DFT results

| formula | symmetry | case | functional | result |
|---|---|---|---|---|
| Gd3InO6 | Ia-3 | temperature: 300 | Boltzmann equation in PET-OMat, on a structure that the potential relaxed and DFT didn't | mean width of the phonons, as a share of their frequency, at 300 K by the Boltzmann equation in a learned potential 2.88 %; share of the lattice thermal conductivity that is tunnelling between modes at 300 K by the Boltzmann equation in a learned potential 11.70 %; share of the heat-carrying phonons' scattering that is by four-phonon collisions at 300 K by the Boltzmann equation in a learned potential 3.3 %; free path beyond which half of the heat is carried at 300 K by the Boltzmann equation in a learned potential 73.0 nm |
| AuCrO₄ | P1̄ | temperature: 300 | Boltzmann equation in PET-OMat, on a structure that the potential relaxed and DFT didn't | mean width of the phonons, as a share of their frequency, at 300 K by the Boltzmann equation in a learned potential 2.60 %; share of the lattice thermal conductivity that is tunnelling between modes at 300 K by the Boltzmann equation in a learned potential 3.39 %; share of the heat-carrying phonons' scattering that is by four-phonon collisions at 300 K by the Boltzmann equation in a learned potential 7.6 %; free path beyond which half of the heat is carried at 300 K by the Boltzmann equation in a learned potential 53.0 nm |
| In₃VO₆ | R3̄ | temperature: 300 | Boltzmann equation in PET-OMat, on a structure that the potential relaxed and DFT didn't | mean width of the phonons, as a share of their frequency, at 300 K by the Boltzmann equation in a learned potential 2.54 %; share of the lattice thermal conductivity that is tunnelling between modes at 300 K by the Boltzmann equation in a learned potential 8.21 %; share of the heat-carrying phonons' scattering that is by four-phonon collisions at 300 K by the Boltzmann equation in a learned potential 3.6 %; free path beyond which half of the heat is carried at 300 K by the Boltzmann equation in a learned potential 61.9 nm |
| NbSbO5 | C2/c | temperature: 300 | Boltzmann equation in PET-MAD, on a structure that the potential relaxed and DFT didn't | mean width of the phonons, as a share of their frequency, at 300 K by the Boltzmann equation in a learned potential 12.49 % |
| calcite-type vanadium(III) borate | R3̄c | temperature: 300 | Boltzmann equation in PET-OMat, on a structure that the potential relaxed and DFT didn't | mean width of the phonons, as a share of their frequency, at 300 K by the Boltzmann equation in a learned potential 0.64 %; share of the lattice thermal conductivity that is tunnelling between modes at 300 K by the Boltzmann equation in a learned potential 1.63 %; share of the heat-carrying phonons' scattering that is by four-phonon collisions at 300 K by the Boltzmann equation in a learned potential 4.5 %; free path beyond which half of the heat is carried at 300 K by the Boltzmann equation in a learned potential 39.6 nm |
| MgMo2O4 | Fd-3m | temperature: 300 | Boltzmann equation in PET-OMat, on a structure that the potential relaxed and DFT didn't | mean width of the phonons, as a share of their frequency, at 300 K by the Boltzmann equation in a learned potential 0.50 %; share of the lattice thermal conductivity that is tunnelling between modes at 300 K by the Boltzmann equation in a learned potential 1.00 %; share of the heat-carrying phonons' scattering that is by four-phonon collisions at 300 K by the Boltzmann equation in a learned potential 3.0 %; free path beyond which half of the heat is carried at 300 K by the Boltzmann equation in a learned potential 287.0 nm |
| Na3GeTe3 | P21/c | temperature: 300 | Boltzmann equation in PET-MAD, on a structure that the potential relaxed and DFT didn't | mean width of the phonons, as a share of their frequency, at 300 K by the Boltzmann equation in a learned potential 17.98 % |
| Ni₅As₂O₁₀ | P1̄ | temperature: 300 | Boltzmann equation in PET-OMat, on a structure that the potential relaxed and DFT didn't | mean width of the phonons, as a share of their frequency, at 300 K by the Boltzmann equation in a learned potential 9.53 % |